We ran PET-MAD-S 1.6 (machine-learned potential) on tetragonal Ta$_6$ZrRu (space group I4/mmm) and found that its K$_0$ is 153 GPa.